Computed values

Q: What does RPBE give for the (001) monoclinic Pd₄B surface (C2/c) (remark: on (001), next to Pd)?
A: The DFT-RPBE O₂ dissociation barrier starting from the gas-phase molecule is 0.30 eV.

Task: estimate the RPBE result for the (01-12) L11 NiCu surface (R-3m) (remark: on (01−12), nearest to Ni).
Answer: DFT-RPBE O₂ dissociation barrier starting from the gas-phase molecule 0.03 eV

Q: What does RPBE give for the (111) surface of BaPd2Zn2 (Fddd) (remark: on (111), with the saddle 2.08 eV below the gas)?
A: The DFT-RPBE O₂ dissociation barrier starting from the gas-phase molecule is 0.00 eV.

Task: estimate the RPBE result for the (121) surface of Ca3Pd4As4 (Immm) (remark: on (121), with the saddle 1.53 eV below the gas).
Answer: DFT-RPBE O₂ dissociation barrier starting from the gas-phase molecule 0.00 eV

Task: estimate the RPBE result for the (301) tetragonal Cu₈Si surface (I4/mmm) (remark: on (301), nearest to Cu).
Answer: DFT-RPBE O₂ dissociation barrier starting from the gas-phase molecule 0.13 eV